Simulation summary

amorphous HfO2 with 6.7 F atoms/nm², surface Hf atom (bonded to 3 O and 3 F, and to Cl of the adsorbate; 2.7 Å below the adsorbate-free surface's top heavy atom) beside intact adsorbed AlCl3, coverage 0.84 per nm² by r2SCAN ΔSCF on r2SCAN+rVV10 geometries (remark: its lab check passed, but had no case like this; one small patch, and a learned potential made the glass; the surface is metastable, as it has a lower form; its calibration, in a metal, may not carry over; less sure for a transition metal in a compound) => BE(Hf 4f7/2) relative to E_vac of the surface prior to adsorption (single-line experimental calibration) 22.68 eV